| compound | space group | case | method | remark | result | expt. |
|---|---|---|---|---|---|---|
| Cd1 Hf1 Na2 Se2 Te2 | Fmm2 | - | MACE-MPA-0 (machine-learned potential) | - | shear modulus (Hill average) 6.41 GPa; Young's modulus (Hill average) 17.56 GPa; Poisson's ratio (Hill average) 0.371; longitudinal speed of sound in a polycrystal 2.669 km/s; transverse speed of sound in a polycrystal 1.210 km/s; elastic Debye temperature 123.5 K | - |
| Pt1 Ru1 Zn1 Zr1 | F4̄3m | - | HSEsol | without LO-TO splitting | highest zone-center phonon frequency 222 cm-1 | - |
| Fe1 Mn2 Nb3 Ru6 | Immm | - | PBEsol | - | formation energy -0.09 eV/atom | - |
| InBi (indium bismuthide) | P4/nmm | - | PBEsol | doubtful: it relaxed to a cell whose proportions differ from the given one's by over 8% | calculated band gap 0.00 eV | - |
| Co1 Ge4 La2 Mn3 | C222 | - | PET-OMat-S (machine-learned potential) | - | formation energy -0.50 eV/atom | - |
| Ti4GaIn | P-6m2 | - | LAK | doubtful: it includes the strain energy of another functional's geometry | formation energy -0.22 eV/atom | - |
| GaCl (gallium monochloride) | Cmcm | - | LDA | doubtful: it relaxed to a cell whose proportions differ from the given one's by over 8% | volume 23.7 Å³/atom | - |
| Ir1 Ru1 Sc2 | P4/mmm | - | r2SCAN | - | density 9.711 g/cm³; mean distance to the nearest neighbour 2.763 Å; lattice constant a 3.195 Å; lattice constant c 6.420 Å; mean distance from the Ir site to its 8 nearest neighbours 2.788 Å | - |
| Al1 In5 N6 | R3 | - | r2SCAN | without LO-TO splitting | highest zone-center phonon frequency 635 cm-1 | - |
| Al2 C1 N1 Ta4 | P3̄m1 | - | HSE06 | doubtful: it includes the strain energy of another functional's geometry | formation energy -0.69 eV/atom | - |
| Nb2 S8 Sn1 Ti1 | P1̄ | +3% uniaxial strain along [001] | rVV10 | - | density of states within about 0.4 eV of the Fermi level 0.419 states/eV per atom; energy relative to the unstrained cell 6.220 meV/atom; uniaxial stress, positive in tension 3.108 GPa | - |
| BaSr2Cu3O6 | C2/m | - | MACE-MPA-0 (machine-learned potential) | - | bulk modulus 106 GPa | - |
| La2RhPtGa6 | Amm2 | - | PET-OMAD-S (machine-learned potential) | - | volume 19.4 Å³/atom | - |
| Mg2 Pb4 S3 Se3 | C2/m | - | HSE06 | doubtful | hole mass (harmonic mean over directions) 0.241 m_e | - |
| Cu2AuAsSe4 | I-42m | - | HSE03 | - | highest zone-centre vibration of the computed cell 263.6 cm⁻¹ | - |
| YVN2 | R-3m | on the lattice of YTaN2 | LDA | - | resistivity times mean free path, ρλ (in the basal plane) 12.81 10⁻¹⁶ Ω m²; resistivity times mean free path, ρλ (along c) 19.36 10⁻¹⁶ Ω m² | - |
| HfSi (hafnium monosilicide) | F4̄3m | - | LDA | doubtful: it includes the strain energy of another functional's geometry | formation energy 0.65 eV/atom | HfSi (Pnma): formation enthalpy -34 kcal/mol (298 K, listed as formation energy) |
| Al3 Pt1 Ru2 | P4/mmm | - | rMS-RPBEl | doubtful: it includes the strain energy of another functional's geometry | formation energy -0.89 eV/atom | - |
| Li₂O (lithium oxide) | Fm3̄m | +1.5% uniaxial strain along [001] | PET-OMAD-S (machine-learned potential) | - | energy relative to the unstrained cell 1.126 meV/atom; uniaxial stress, positive in tension 2.987 GPa | - |
| Cr1 Ta2 V3 | R3̄m | - | PBEsol | - | elastic constant C33 336.1 GPa; elastic constant C44 84.91 GPa; Poisson's ratio (Hill average) 0.337; longitudinal speed of sound in a polycrystal 5.548 km/s; transverse speed of sound in a polycrystal 2.753 km/s; elastic Debye temperature 378.8 K | - |
| P1 S3 Tl3 | R3m | - | PBEsol | - | formation energy -0.33 eV/atom | - |
| Al1 B1 Hf1 Pb1 Se6 | R3 | - | LDA | - | hole mass (harmonic mean over directions) 0.791 m_e | - |
| O8 Pb2 Si1 Sn1 | C2/m | - | PBEsol | - | shear modulus (Hill average) 74.98 GPa; Young's modulus (Hill average) 195.7 GPa; Poisson's ratio (Hill average) 0.305; longitudinal speed of sound in a polycrystal 5.774 km/s; transverse speed of sound in a polycrystal 3.057 km/s; elastic Debye temperature 445.8 K | - |
| In2 N1 V6 | Fm3̄m | - | r2SCAN | - | density of states within about 0.2 eV of the Fermi level 0.908 states/eV per atom | - |